* V2MgRb2Cs4PoO8 (P-3m1): an optimally tuned hybrid (PBE-based) tuned fraction of short-range exact exchange 46.4 %, ⟨r²⟩ − ⟨r⟩² of the Wannier function used for tuning 4.26 Å²
* kesterite Ag2ZnGeS4 (I-4): HSE06 with spin-orbit coupling difference between the direct and fundamental band gaps (HSE06+SOC) 0.00 eV, spin–orbit lowering of the HSE06 gap E_g 0.01 eV
* CuAl2-type NiTa2: r²SCAN bulk modulus B_0 232 GPa
* CdHfB (R-3m): r²SCAN E_form -0.58 eV/atom
* Li6InN3 (P-1): r²SCANh calculated E_g (direct) 1.86 eV, ρ 3.07 g cm⁻³, decomposition energy ΔE_d (compound minus competing phases) 101 meV atom⁻¹
* AlSb2 (Cmc2_1): r²SCAN+rVV10 G 15 GPa, elastic modulus (E) 39 GPa
* Ac2SbN (P4/nmm): HSE calculated E_g (direct) 0.37 eV, calculated E_g (with SOC) 0.15 eV
* NH4Mo7S14·3NH3 (P3): r²SCAN+rVV10 E_form -0.69 eV/atom